DFT results

| formula | symmetry | theory | result |
|---|---|---|---|
| FeOF (iron oxyfluoride) | P4₂/m, No. 84 | HSE06 with independent particles | HSE06 Abbe number 17.1; electronic dielectric constant ε∞ (HSE06, IPA) 3.75; HSE06 absorption coefficient at 193 nm 53.48 per μm |
| MoKCs₂F₆ | Fm3̄m, No. 225 | HSE06 with independent particles | HSE06 Abbe number 81.0; electronic dielectric constant ε∞ (HSE06, IPA) 2.31; HSE06 absorption coefficient at 193 nm 0.405 per μm |
| CsLiCrO4 | F-43m | HSE06 with independent particles | HSE06 Abbe number 20.0; electronic dielectric constant ε∞ (HSE06, IPA) 3.11; HSE06 absorption coefficient at 193 nm 64.64 per μm |
| monoclinic scandium oxyfluoride | - | HSE06 with independent particles | HSE06 Abbe number 51.0; electronic dielectric constant ε∞ (HSE06, IPA) 3.15; HSE06 absorption coefficient at 193 nm 0 per μm |
| VSnO₄ | Cmmm, No. 65 | HSE06 with independent particles | HSE06 Abbe number 13.9; electronic dielectric constant ε∞ (HSE06, IPA) 4.82; HSE06 absorption coefficient at 193 nm 61.02 per μm |
| InCr(BO3)2 | R-3 | HSE06 with independent particles | HSE06 Abbe number 45.1; electronic dielectric constant ε∞ (HSE06, IPA) 3.43; HSE06 absorption coefficient at 193 nm 17.71 per μm |
| MnNiF₆ | R3̄, No. 148 | HSE06 with independent particles | HSE06 Abbe number 20.0; electronic dielectric constant ε∞ (HSE06, IPA) 2.89; HSE06 absorption coefficient at 193 nm 27.03 per μm |
| ZnMn₂O₄ (zinc manganite) | I4₁/amd, No. 141 | HSE06 with independent particles | HSE06 Abbe number 21.4; electronic dielectric constant ε∞ (HSE06, IPA) 4.20; HSE06 absorption coefficient at 193 nm 63.05 per μm |
| MnNa₂O₃ | C2/m, No. 12 | HSE06 with independent particles | HSE06 Abbe number 14.6; electronic dielectric constant ε∞ (HSE06, IPA) 4.26; HSE06 absorption coefficient at 248 nm 56.93 per μm |
| Ti₃MgLa₂Sr₂O₁₂ | P1, No. 1 | HSE06 with independent particles | HSE06 Abbe number 27.8; electronic dielectric constant ε∞ (HSE06, IPA) 4.43; HSE06 absorption coefficient at 193 nm 67.73 per μm |
| ZrGd₂O₅ | Cmcm, No. 63 | HSE06 with independent particles | HSE06 Abbe number 44.4; electronic dielectric constant ε∞ (HSE06, IPA) 3.48 |